Sc2Ru5SiB2 (P4/mbm) by r²SCAN → shortest Ru–B distance 2.20 angstrom, shortest Ru–Si distance 2.53 angstrom, shortest Sc–B distance 2.62 angstrom
Na3BaSr2Sb2As (Amm2) by r²SCAN+rVV10 → a-axis hole effective mass 0.16 m₀, hole effective mass along b 1.3 m₀, c-axis hole mass m_h,c 2.0 m₀
C9H11CdClN6O (P-1) by r²SCAN+rVV10 shifted to the HSE06 gap → optical absorption edge at 1 μm⁻¹ (direct transitions only) 4.52 eV, theoretical E_onset − E_g 0.02 eV, optical absorption edge at 10 μm⁻¹ (direct transitions only) 4.67 eV, α_dir(589 nm) 0.00 per μm, theoretical maximum power conversion efficiency of a 0.5 μm thick solar cell from direct absorption 0.0 %
Cs2WO4 (caesium tungstate) (Pnma) by r²SCAN → pressure derivative of the band gap 205 meV/GPa, theoretical volumetric deformation potential of the energy gap -4.38 eV, theoretical a_V (lowest direct gap) -4.38 eV, incompressibility K 21.3 GPa
Zr2ON2 (P1) by r²SCAN → C11 352 GPa, C12 145 GPa, C13 141 GPa, C22 344 GPa, C23 146 GPa, C33 344 GPa
FrPH2 (Pmmn) by r²SCAN+rVV10 → ΔE_f -0.34 eV atom⁻¹
Na2Ba4Tc2O11 (Amm2) by r²SCAN shifted to the HSE06 gap → n_∞ 2.26, electronic dielectric constant 5.12, real part of the complex refractive index at 589 nm 1.21, long-wavelength birefringence 0.173, birefringence at a wavelength of 589 nm 0.764, optical absorption edge at 1 μm⁻¹ (direct transitions only) 1.55 eV
Mg2Rh (I4/mmm) by r²SCAN → spectral position of the reflectivity minimum 410 nm, dip reflectance 34 %